Simulation summary

r2SCAN meta-GGA predicts that Ni substituting for Fe in FeSO4F (C2/c) (1 in 4) (remark: not the ground state; doubtful: two programs disagree under PBEsol) has a total spin moment m_s of the cell of 16 μ_B.